At the r²SCAN level, a dilute Pd impurity in tantalum niobium carbide Ta₄Nb₂C₅ (C2/m) shows a solution enthalpy ΔH_sol of palladium of 2.45 eV, an E_sol(Pd) at the solubility limit of 2.77 eV and a Pd-induced volume change per dopant atom of 3.9 Å3.
According to r²SCAN, a dilute Pd impurity in platinum silicide Pt₂Si (I4/mmm) has a solution enthalpy ΔH_sol of palladium of -0.77 eV, an E_sol(Pd) at the solubility limit of 0.09 eV, a Pd-induced volume change per dopant atom of -0.2 Å3 and a Pd–vacancy binding energy of -0.01 eV.
At the r²SCAN level, a dilute Pd impurity in zirconium indium nitride Zr₃InN (Cmcm) shows a solution enthalpy ΔH_sol of palladium of -1.03 eV, an E_sol(Pd) at the solubility limit of 0.54 eV and a Pd-induced volume change per dopant atom of -6.5 Å3.